BaPt2P2 [No. 129]
functional: r2SCAN
ħω_p: 4.30 eV
rms Fermi velocity ⟨v_F²⟩^(1/2): 5.36 ×10⁵ m/s
resistivity–mean free path product (ρλ): 15.7 ×10⁻¹⁶ Ω m²
minimum unscreened plasma frequency: 1.84 eV
largest intraband plasma frequency: 5.10 eV
ρλ product along the best axis: 11.5 ×10⁻¹⁶ Ω m²

Ba4Mo3O10 [No. 12]
functional: r2SCAN+U
C44: 58.4 GPa
C55: 81.5 GPa
C66: 61.0 GPa
C15: -22.4 GPa
C25: -1.9 GPa
C35: -11.9 GPa

MgNiSb [Pnma]
functional: r2SCAN
ħω_p: 4.06 eV
rms Fermi velocity ⟨v_F²⟩^(1/2): 4.97 ×10⁵ m/s
resistivity–mean free path product (ρλ): 15.3 ×10⁻¹⁶ Ω m²
minimum unscreened plasma frequency: 3.84 eV
largest intraband plasma frequency: 4.45 eV
ρλ product along the best axis: 12.4 ×10⁻¹⁶ Ω m²

Mg2Pd3Au4 [No. 12]
functional: r2SCAN
mean ε2 over 800–2500 nm (interband only, no Drude term): 28

Sr3Ag4Si2 [No. 12]
functional: r2SCAN
strontium 4d density of states at the Fermi energy per eV per strontium atom: 0.34
silver 4d density of states at the Fermi energy per eV per silver atom: 0.066
silicon 3p density of states at the Fermi energy per eV per silicon atom: 0.92

C16H20N2O2 [No. 1]
functional: r2SCAN+rVV10 shifted to the HSE06 gap
589 nm refractive index along an indicatrix axis inclined at 54° to a: 1.62
refractive index (589 nm, 38° from c): 1.74
refractive index for 589 nm light polarised at an angle of 45° to the b-axis: 1.80

C5H11IN2OS [P-1]
functional: r2SCAN+rVV10
m_e* at 6° from b: 2.4 m_0
electron effective mass m_e* at 21° from the (001) normal: 11 m_0
electron effective mass at 15° from the normal to the bc plane: 31 m_0

Mg2GaAl9 [No. 123]
functional: r2SCAN
electronic density of states at the Fermi level N(E_F): 0.36 per eV per atom

Tl4NpSe4 [No. 12]
functional: r2SCAN+rVV10 shifted to the HSE06 gap
long-wavelength refractive index: 2.98
electronic dielectric constant: 8.86
n(589 nm): 3.36
long-wavelength refractive-index anisotropy: 0.066
optical anisotropy Δn (589 nm): 0.073
E_onset (direct absorption, α = 1/μm): 1.82 eV

W2NiB2 [No. 71]
functional: r2SCAN
formation enthalpy: -0.46 eV per atom

Ba2Ir2Sn [No. 15]
functional: r2SCAN
remark: metallic, and in good metals electrons carry most of the heat
B/G: 2.38
longitudinal wave velocity: 3.32 km/s
v_t: 1.72 km/s
average sound velocity: 1.93 km/s
Debye temperature θ_D: 191 K
minimum phonon thermal conductivity: 0.42 W m-1 K-1

C2H4LiN5O6 [C2/c]
functional: r2SCAN+rVV10
formation enthalpy: -0.53 eV per atom